Computed values

According to r2SCAN, SrSc2Pt3(102) surface [Pnma] has a r2SCAN molecular adsorption energy of H2S of -0.60 eV.
At the r2SCAN level, ScMg5Pd6(001) surface [P2/m] shows a r2SCAN molecular adsorption energy of H2S of -0.37 eV.
According to r2SCAN, the (0001) surface of Ca3Ni6SiB2 [R-3m] has a r2SCAN molecular adsorption energy of H2S of -0.60 eV.
At the r2SCAN level, NdPd2Ge(101) surface [Pnma] shows a r2SCAN molecular adsorption energy of H2S of -0.75 eV.
According to r2SCAN, the (110) surface of LaCoNi4 [Cmmm] has a r2SCAN molecular adsorption energy of H2S of -1.02 eV.
According to r2SCAN, the (100) surface of LaPdBi [F-43m] has a r2SCAN molecular adsorption energy of H2S of -0.57 eV.
At the r2SCAN level, Ca5Pd2Sb(001) surface [I4/mcm] shows a r2SCAN molecular adsorption energy of H2S of -0.71 eV.
At the r2SCAN level, SrPd2Ga3(100) surface [Cmcm] shows a r2SCAN molecular adsorption energy of H2S of -0.57 eV.
At the r2SCAN level, Li2PdSn(111) surface [F-43m] shows a r2SCAN molecular adsorption energy of H2S of -0.51 eV.
According to r2SCAN, Pd4ZnAl3(11-20) surface [R-3m] has a r2SCAN molecular adsorption energy of H2S of -0.28 eV.
According to r2SCAN, the (301) surface of CoPd8 [I4/mmm] has a r2SCAN molecular adsorption energy of H2S of -0.78 eV.
According to r2SCAN, Zr7Pt3(10-10) surface [P63mc] has a r2SCAN molecular adsorption energy of H2S of -1.08 eV.
According to r2SCAN, Pd2TlIn2(0001) surface [P-3m1] has a r2SCAN molecular adsorption energy of H2S of -0.53 eV.
According to r2SCAN, Pd8Pb(301) surface [I4/mmm] has a r2SCAN molecular adsorption energy of H2S of -0.78 eV.
At the r2SCAN level, the (001) surface of Pd4CuGaP [P4/mmm] shows a r2SCAN molecular adsorption energy of H2S of -0.30 eV.
According to r2SCAN, Ni2TiSi(101) surface [Pnma] has a r2SCAN molecular adsorption energy of H2S of -1.06 eV.
At the r2SCAN level, Pt3Ge2(102) surface [Pnma] shows a r2SCAN molecular adsorption energy of H2S of -0.41 eV.
According to r2SCAN, SmPdAl(101) surface [Pnma] has a r2SCAN molecular adsorption energy of H2S of -0.79 eV.
At the r2SCAN level, Y2Pt4AlSi3(112) surface [P-4m2] shows a r2SCAN molecular adsorption energy of H2S of -0.73 eV.
At the r2SCAN level, La3Pd2Cu9(123) surface [Immm] shows a r2SCAN molecular adsorption energy of H2S of -0.64 eV.